Formula & Symmetry & Theory & Specific surface energy [J/m^2] \\
\hline
(110)-oriented CaAg2Ga surface & Pnma, orthorhombic & r2SCAN meta-GGA & 0.87 \\
(111)-oriented rock-salt SnAs surface & Fm-3m, cubic & r2SCAN meta-GGA & 0.30 \\